First-principles data

* hexagonal SnNb (P63/mmc): r2SCAN meta-GGA ΔEf 0.25 eV per atom